1. NiGe4 [Pmm2]: r2SCAN atomic volume 19 Å³ per atom
2. MoCuSi2 [C2/m]: r2SCAN formation enthalpy -0.3 eV atom⁻¹
3. ordered Sn0.5Si0.5O2 [I41/amd, #141]: r2SCAN+rVV10 calculated density 5.55 g/cm³, formation energy ΔEcp relative to the most competing phases 129 meV/atom, atomization energy per atom 5.65 eV atom⁻¹
4. Sc2Au3P4 [P-1, #2]: r2SCAN+rVV10 formation enthalpy -0.6 eV atom⁻¹
5. CaRh2O4 [Pnma, #62]: r2SCAN computed band gap Eg 1.4 eV
6. Ni2Rh2O5 [C2/c, #15]: r2SCAN+U calculated density 7.42 g/cm³, formation energy ΔEcp relative to the most competing phases 109 meV/atom
7. Zr3Ti3MnSb2 [P-62m, #189]: r2SCAN shear modulus of elasticity 63 GPa, Young's modulus 159 GPa
8. nickel ferrite (NiFe2O4) [C2/m, #12], (010) surface plane: r2SCAN+U E_surf 1.6 J/m²
9. AgGaSiO5 [P1]: r2SCAN atomic volume 13 Å³ per atom
10. LiB2H7 [C2, #5]: r2SCAN formation enthalpy -0.2 eV atom⁻¹
11. ScPt4Al [I4/mmm, #139]: r2SCAN atomic volume 15 Å³ per atom
12. Ba5Ti2Re2O13 [Cmcm, #63]: HSE06 (remark: the magnetic order is undecided) net spin moment 0.0 μB per atom
13. Cs4CuGaTe4 [I222, #23]: the RPA on the volume (on r2SCAN's orbitals) RPA atomic volume 41.62 Å³ per atom
14. TeSe2 [P31, #144]: r2SCAN+D4 shear modulus of elasticity 10 GPa, Young's modulus 25 GPa
15. SnMoN2 [Pca21, #29]: r2SCAN+rVV10 calculated density 7.24 g/cm³, atomization energy per atom 5.10 eV atom⁻¹, density of states at the Fermi energy 0.053 per eV per atom
16. Co4Fe8V3O18(PO4)3 [C2, #5]: r2SCAN+U formation enthalpy -2.0 eV atom⁻¹
17. Li4MnTe3 [P-3m1, #164]: HSE06+D3 computed band gap Eg 2.2 eV
18. Cu3ZrO5 [P-1, #2]: r2SCAN maximum atomic magnetic moment μ_max 0.63 μ_B, magnetisation μ0M 0.00 T, energy by which FM order is favored over the best competing order -55 meV per magnetic atom
19. VBSeS3 [P-1, #2]: r2SCAN+rVV10 formation enthalpy -0.6 eV atom⁻¹
20. KSrRhNbO6 [Fddd, #70]: PBEsol compression modulus 179 GPa
21. NbCuSiSb [Cmcm, #63]: r2SCAN+rVV10 formation enthalpy 0.0 eV atom⁻¹
22. Sr3Co2Ni4P6 [Immm], (012) surface: r2SCAN work function φ 4.2 eV
23. MnSc2HfSe6 [C2/m, #12]: r2SCAN+rVV10 maximum atomic magnetic moment μ_max 4.40 μ_B, magnetisation μ0M 0.00 T, energy by which FM order is favored over the best competing order -10 meV per magnetic atom
24. Ti2NbO5 [Pca21, #29]: r2SCAN+U calculated density 4.92 g/cm³, formation energy ΔEcp relative to the most competing phases 51 meV/atom